First-principles data

crystal, symmetry, system, theory, result
monoclinic Y6Ge3SeS2, No. 12, "neutral yttrium vacancy (V_Y), site 4i at 0.17 0 0.58, Y-rich", r2SCAN meta-GGA, formation energy of the unrelaxed defect 5.17 eV
pyrite iridium dioxide, -, "neutral iridium vacancy (V_Ir), Ir-rich", r2SCAN meta-GGA, formation energy of the unrelaxed defect 4.79 eV
tetragonal AgCuAl2S4, No. 121, "neutral silver vacancy (V_Ag), Ag-rich", r2SCAN meta-GGA, formation energy of the unrelaxed defect 0.76 eV
tetragonal zirconium silicon sulfide, No. 129, "neutral zirconium vacancy (V_Zr), Zr-rich", r2SCAN meta-GGA, formation energy of the unrelaxed defect 4.75 eV; variation of the total magnetic moment 0.0 μ_B